C3 Ge1 Si4 (Pmm2, no. 25) / LAK / volume: 12.5 Å³/atom
As1 Mg4 N6 P1 (Cm, no. 8) / r2SCAN / volume: 11.4 Å³/atom
AlGa3Se6 (P1) / PBEsol / volume: 24.5 Å³/atom
Ba2 Ir1 O4 (I4/mmm, no. 139) / MACE-MPA-0 (machine-learned potential) / volume: 16.0 Å³/atom
CaPtNiSi2 (I-4m2) / LDA / volume: 15.7 Å³/atom
Co3 Mn2 Ru1 Sn2 (Fmmm, no. 69) / MACE-MPA-0 (machine-learned potential) / volume: 14.1 Å³/atom
C1 O1 Ta2 (P3m1, no. 156) / LDA / volume: 13.1 Å³/atom
barium yttrium oxide (Fd-3m, no. 227) / PBEsol / volume: 17.2 Å³/atom
H5 In1 K2 (P4/mmm, no. 123) / LDA / volume: 15.9 Å³/atom
Ga2 N1 Sb1 (Pmc21, no. 26), under an applied pressure of 2 GPa / MACE-MPA-0 (machine-learned potential) (remark: doubtful: it relaxed to a cell whose proportions differ from the given one's by over 8%) / volume: 18.5 Å³/atom
TaNiGe (Pnma) / PET-OMAD-S (machine-learned potential) / volume: 13.8 Å³/atom
As2 Ca1 K2 Mg1 (P-4m2, no. 115) / rVV10 / volume: 29.8 Å³/atom
Ag1 Au1 Cu1 Te4 V1 (P222, no. 16) / r2SCAN / volume: 29.5 Å³/atom
ordered Al0.25Sc0.25In0.5N (Cmmm, no. 65) / MACE-MPA-0 (machine-learned potential) / volume: 11.5 Å³/atom
Ag2 Bi1 Cl6 Na1 (R3, no. 146) / r2SCAN / volume: 26.1 Å³/atom
Ga2 Mg3 O6 (R3m, no. 160) / MACE-MPA-0+D3(BJ) (machine-learned potential) / volume: 11.3 Å³/atom
Ni1 Si2 W1 (Cm, no. 8) / PBEsol / volume: 12.8 Å³/atom
Cl5 N2 P1 (P1, no. 1) / rVV10 / volume: 25.6 Å³/atom
Al3 As1 B1 P3 (Pmm2, no. 25) / PET-OMAD-S (machine-learned potential) / volume: 18.5 Å³/atom
Ga1 Ni1 Ta1 (F-43m, no. 216) / PET-OMat-S (machine-learned potential) / volume: 15.8 Å³/atom
HfZr2Co3Zn3In3 (Imm2) / PET-MAD-S 1.6 (machine-learned potential) / volume: 16.1 Å³/atom
In1 La4 Zn1 (P4/mmm, no. 123) / optB88-vdW / volume: 31.2 Å³/atom
Al1 Ge1 (Cm, no. 8) / HISS / volume: 20.6 Å³/atom
Ge1 Ta1 (P-6m2, no. 187) / r2SCAN+D3(BJ)-ATM / volume: 16.6 Å³/atom